γ-Zn3P2O8, [010] axis strained uniaxially by +1% | DFT (LDA) | CBM effective mass 0.42 m_e